First-principles data

an extra He atom in amorphous WN, in one cell, at the highest saddle of the easiest endless path, with nearby atoms N 1.97, N 2.00, N 2.01, N 2.10, W 2.16, W 2.44, W 2.51, W 2.72 Å away, without zero-point energy
functional: RPBE on rescaled r2SCAN geometries
remark: not checked against measurements; for H in metallic glasses such barriers are mostly above the measured ones; a learned potential made the glass
activation energy for helium permeation per atom, relative to the gas: 2.94 eV
activation energy for diffusion: 2.17 eV

AlN(0001), with three F for every four top Al atoms, C atom (bonded to H and 2 C) of intact adsorbed acetylacetone (enol), coverage 1.00 per nm²
functional: PBEsol ΔSCF on r2SCAN+rVV10 geometries
remark: its lab check passed, but had no case like this; the slab has an unscreened polarization field; the slab's own field lowers the top's lines by roughly 0.55 eV against the substrate's; a bond of the surface opens
C 1s BE (vs. E$_{vac}$ of the adsorbate-free surface, one-point calibration to experiment): 290.92 eV

reaction MoCp2Cl2* → Mo(cyclo[CCHCHCHCH])CpCl2* + H* on Mo(110) precovered with 11.4 H per nm², supercell area of 1.75 nm²
functional: harmonic transition-state theory on optB88-vdW//rev-vdW-DF2
remark: the same calculation in rev-vdW-DF2 missed its lab check on clean surfaces' barriers; an adsorbed state may be short-lived; may be too fast, as any rise to the separated fragments isn't counted
log10 of the forward rate constant in s⁻¹ at 200 °C: 3.2
log10 of the forward rate constant in s⁻¹ at 300 °C: 4.9
log10 of the forward rate constant in s⁻¹ at 400 °C: 6.1

α-Al$_{2}$O$_{3}$ (0001) (hydroxylated, bridging OH: 15.3 nm⁻²), Al atom (in C2H5Al; bonded to C, and to 3 O of the surface) of the adsorbed product of the step O-H* + O-AlEt2* → (O)2AlEt* + C2H6 (earlier: AlEt3 monomer binds at O-H and loses Et as C2H6), adsorbate coverage of 0.73 per nm²
functional: r2SCAN ΔSCF on r2SCAN+rVV10 geometries
remark: not checked against measurements; the product may have lower forms
initial-state part of the Al 2p3/2 shift (relative to Al bonded to 3 C in gaseous AlEt3): -1.07 eV

0.25 ML O(fcc)/Ir(111)-(2×2), C atom (bonded to 2 H, N and C) of intact adsorbed HNEtMe, adsorbate coverage of 0.98 per nm²
functional: r2SCAN ΔSCF on r2SCAN+rVV10 geometries
remark: not checked against measurements
core-level C 1s binding-energy shift (relative to C bonded to 2 H, N and C in gaseous HNEtMe, after adding the adsorbate-free surface's work function): -0.42 eV
initial-state part of the C 1s shift (relative to C bonded to 2 H, N and C in gaseous HNEtMe, after adding the adsorbate-free surface's work function): 1.83 eV
final-state (screening) part of the C 1s shift (relative to C bonded to 2 H, N and C in gaseous HNEtMe, after adding the adsorbate-free surface's work function): -2.25 eV

zircon-type HfO$_{4}$Si, Ni-on-Hf substitution (Ni$_{\mathrm{Hf}}$), charge 0, spin 1, about C1 symmetry, nucleus: Ni with 6 O at 2.02 to 2.21 Å, part of the defect and with the most spin
functional: r2SCAN on HSE06 geometries
Voronoi spin population of the atom: 1.731 electrons

SeZn, Se vacancy paired with interstitial H (V$_{\mathrm{Se}}$–H$_{\mathrm{i}}$), charge -1, atom: Zn with 1 Zn at 2.44 Å and 3 Se at 2.54 to 2.87 Å, 1.9 Å from the defect
functional: r2SCAN ΔSCF
remark: such values missed their lab check, which had only other elements
change in zinc 2p binding energy from its perfect-crystal value: -0.84 eV
Zn 2p BE shift due to initial-state effects, relative to the perfect lattice: -0.73 eV
final-state term of the Zn 2p CLS (referenced to the defect-free bulk): -0.11 eV

monoclinic-phase HfO$_{2}$(001) capacitor with TaN(001) electrodes, O atom (bonded to 4 Hf at 2.12 to 2.21 Å; 2.6 Å from the defect's centre; 4.6 Å into the monoclinic HfO2(001) from the electrode's outer plane) at an O vacancy (2.0 Å into the monoclinic HfO2(001) from the electrode's outer plane) in a stack
functional: PBEsol ΔSCF on r2SCAN geometries
remark: atoms' shifts narrowly missed their lab check; one small model of the interface; the stack has a lower, rebuilt form; atoms move off their sites; the shift's zero is unsure by a few tenths of an eV
O 1s core-level shift relative to the mean binding energy 3 to 5.5 Å from the metal in defect-free monoclinic HfO$_{2}$(001): 0.60 eV
initial-state O 1s binding-energy shift with respect to the mean peak position 3–5.5 Å from the metal in monoclinic HfO$_{2}$(001) without the defect: 0.40 eV
final-state part of the O 1s CLS vs. the mean line in pristine m-HfO$_{2}$(001) at 3–5.5 Å from the metal: 0.20 eV